Task: estimate the r2SCAN result for (001) cleavage with Ta replacing Mo atoms at the fracture plane in MoSi₂ (molybdenum disilicide) in #139 (C11b structure, 2.44 Ta per nm² or 1 per 4 primitive cells of the plane, neutral cell, cut between atomic planes 1.33 Å apart, with Si outermost on both sides).
Answer: rigid decohesion energy at an opening of 2.2 Å 4.655 J/m^2 and ideal work of separation (rigid, fully separated) 5.014 J/m^2

Q: What does r2SCAN give for mode I cleavage on (110) in PbSe (lead selenide) in #225 (cut between atomic planes 2.18 Å apart, with Pb and Se outermost on both sides)?
A: The rigid decohesion energy at an opening of 0.15 Å is 0.026 J/m^2, the rigid decohesion energy at an opening of 0.3 Å is 0.090 J/m^2, the rigid decohesion energy at an opening of 0.45 Å is 0.177 J/m^2, the rigid decohesion energy at an opening of 0.6 Å is 0.275 J/m^2, the rigid decohesion energy at an opening of 0.65 Å is 0.308 J/m^2 and the rigid decohesion energy at an opening of 0.8 Å is 0.407 J/m^2.

Q: What does r2SCAN give for mode I cleavage on (111) in GaP (gallium phosphide) in #216 (cut between atomic planes 2.36 Å apart, with Ga outermost on one side and P on the other) (remark: may depend on the slab's thickness)?
A: The ideal work of separation (rigid, fully separated) is 3.300 J/m^2.

Q: What does r2SCAN give for mode I cleavage on (0001) in InGaZnO₄ (IGZO) in #160 (cation-ordered R3m structure, cut between atomic planes 1.96 Å apart, with O outermost on one side and Ga and O on the other)?
A: The rigid decohesion energy at an opening of 0.15 Å is 0.155 J/m^2, the rigid decohesion energy at an opening of 0.3 Å is 0.497 J/m^2, the rigid decohesion energy at an opening of 0.45 Å is 0.911 J/m^2, the rigid decohesion energy at an opening of 0.5 Å is 1.056 J/m^2, the rigid decohesion energy at an opening of 0.6 Å is 1.342 J/m^2 and the rigid decohesion energy at an opening of 0.8 Å is 1.865 J/m^2.

Q: What does PBEsol give for (0001) cleavage with Ta replacing Co atoms at the fracture plane in Co (cobalt) in #194 (4.78 Ta per nm² or 1 per 4 primitive cells of the plane, neutral cell, cut between atomic planes 1.98 Å apart)?
A: The rigid decohesion energy at an opening of 0.25 Å is 0.419 J/m^2, the rigid decohesion energy at an opening of 0.45 Å is 1.067 J/m^2, the rigid decohesion energy at an opening of 0.55 Å is 1.421 J/m^2, the rigid decohesion energy at an opening of 0.65 Å is 1.781 J/m^2, the rigid decohesion energy at an opening of 0.9 Å is 2.617 J/m^2 and the rigid decohesion energy at an opening of 1.4 Å is 3.867 J/m^2.

Q: What does r2SCAN give for (100) cleavage with Mn replacing Ti atoms at the fracture plane in TiN (titanium nitride) in #225 (2.79 Mn per nm² or 1 per 4 primitive cells of the plane, neutral cell, cut between atomic planes 2.12 Å apart, with Ti and N outermost on both sides)?
A: The rigid decohesion energy at an opening of 0.25 Å is 0.436 J/m^2, the rigid decohesion energy at an opening of 0.38 Å is 0.808 J/m^2, the rigid decohesion energy at an opening of 0.45 Å is 1.013 J/m^2, the rigid decohesion energy at an opening of 0.65 Å is 1.561 J/m^2, the rigid decohesion energy at an opening of 0.9 Å is 2.114 J/m^2 and the rigid decohesion energy at an opening of 1.4 Å is 2.750 J/m^2.

Q: What does r2SCAN give for mode I cleavage on (110) in VC (vanadium carbide) in #225 (cut between atomic planes 1.47 Å apart, with V and C outermost on both sides) (remark: r2SCAN probably overstates the clean faces' magnetism)?
A: The rigid decohesion energy at an opening of 1.05 Å is 4.454 J/m^2, the rigid decohesion energy at an opening of 1.4 Å is 5.521 J/m^2, the rigid decohesion energy at an opening of 1.9 Å is 6.425 J/m^2, the rigid decohesion energy at an opening of 2.6 Å is 7.039 J/m^2, the rigid decohesion energy at an opening of 3.6 Å is 7.357 J/m^2 and the ideal work of separation (rigid, fully separated) is 7.461 J/m^2.

Q: What does r2SCAN give for (011̄2) cleavage with H occupying interstitial sites on the fracture plane in Al₂O₃ (alumina) in #167 (corundum-type structure, 4.1 H per nm² or 1 per primitive cell of the plane, neutral cell, cut between atomic planes 1.35 Å apart, with O outermost on both sides)?
A: The rigid decohesion energy at an opening of 0.25 Å is 0.520 J/m^2, the rigid decohesion energy at an opening of 0.39 Å is 1.019 J/m^2, the rigid decohesion energy at an opening of 0.45 Å is 1.239 J/m^2, the rigid decohesion energy at an opening of 0.65 Å is 1.931 J/m^2, the rigid decohesion energy at an opening of 0.9 Å is 2.631 J/m^2 and the rigid decohesion energy at an opening of 1.4 Å is 3.477 J/m^2.

Q: What does r2SCAN give for mode I cleavage on (100) in Ir₃Ta in #221 (L12 structure, cut between atomic planes 1.95 Å apart, with Ir and Ta outermost on one side and Ir on the other)?
A: The rigid decohesion energy at an opening of 0.15 Å is 0.216 J/m^2, the rigid decohesion energy at an opening of 0.3 Å is 0.738 J/m^2, the rigid decohesion energy at an opening of 0.45 Å is 1.423 J/m^2, the rigid decohesion energy at an opening of 0.6 Å is 2.173 J/m^2, the rigid decohesion energy at an opening of 0.8 Å is 3.163 J/m^2 and the rigid decohesion energy at an opening of 1.05 Å is 4.272 J/m^2.

Task: estimate the r2SCAN result for mode I cleavage on (010) in HfO₂ (hafnium oxide) in #29 (polar orthorhombic structure, axes b < c < a, cut between atomic planes 0.71 Å apart, with O outermost on both sides).
Answer: rigid decohesion energy at an opening of 0.15 Å 0.246 J/m^2, rigid decohesion energy at an opening of 0.3 Å 0.803 J/m^2, rigid decohesion energy at an opening of 0.45 Å 1.482 J/m^2, rigid decohesion energy at an opening of 0.6 Å 2.174 J/m^2, rigid decohesion energy at an opening of 0.8 Å 3.018 J/m^2 and rigid decohesion energy at an opening of 1.05 Å 3.873 J/m^2

Q: What does r2SCAN give for cleavage through a sheet of Ag on Mo sites in the (100) plane of Mo in Im-3m (2.52 Ag per nm² or 1 per 4 primitive cells of the plane, neutral cell, cut between atomic planes 1.58 Å apart) (remark: r2SCAN probably overstates the clean faces' magnetism)?
A: The rigid decohesion energy at an opening of 0.25 Å is 0.352 J/m^2, the rigid decohesion energy at an opening of 0.45 Å is 0.967 J/m^2, the rigid decohesion energy at an opening of 0.65 Å is 1.692 J/m^2, the rigid decohesion energy at an opening of 0.9 Å is 2.585 J/m^2, the rigid decohesion energy at an opening of 1.4 Å is 4.050 J/m^2 and the rigid decohesion energy at an opening of 2.2 Å is 5.367 J/m^2.

Q: What does r2SCAN give for mode I cleavage on (311) in Pt (platinum) in #225 (cut between atomic planes 1.19 Å apart) (remark: a lower, probably false magnetic state was set aside)?
A: The rigid decohesion energy at an opening of 1.05 Å is 2.345 J/m^2, the rigid decohesion energy at an opening of 1.4 Å is 3.007 J/m^2, the rigid decohesion energy at an opening of 1.9 Å is 3.640 J/m^2, the rigid decohesion energy at an opening of 2.6 Å is 4.089 J/m^2, the rigid decohesion energy at an opening of 3.6 Å is 4.301 J/m^2 and the ideal work of separation (rigid, fully separated) is 4.356 J/m^2.

Q: What does r2SCAN give for mode I cleavage on (101) in TiSi (titanium monosilicide) in #62 (FeB-type structure, axes b < c < a, cut between atomic planes 0.38 Å apart, with Ti outermost on both sides) (remark: r2SCAN probably overstates the clean faces' magnetism)?
A: The rigid decohesion energy at an opening of 0.15 Å is 0.137 J/m^2, the rigid decohesion energy at an opening of 0.3 Å is 0.466 J/m^2, the rigid decohesion energy at an opening of 0.45 Å is 0.898 J/m^2, the rigid decohesion energy at an opening of 0.6 Å is 1.370 J/m^2, the rigid decohesion energy at an opening of 0.8 Å is 1.998 J/m^2 and the rigid decohesion energy at an opening of 1.05 Å is 2.716 J/m^2.

Task: estimate the r2SCAN result for (111) cleavage with H occupying interstitial sites on the fracture plane in C (carbon) in #227 (36.48 H per nm² or 2 per primitive cell of the plane, neutral cell, cut between atomic planes 1.54 Å apart) (remark: the guests by themselves already part the crystal).
Answer: ideal work of separation (rigid, fully separated) 0.030 J/m^2

Q: What does r2SCAN give for cleavage on the (111) plane of ZnTe in F-43m (cut between atomic planes 2.65 Å apart, with Zn outermost on one side and Te on the other) (remark: may depend on the slab's thickness)?
A: The ideal work of separation (rigid, fully separated) is 1.966 J/m^2.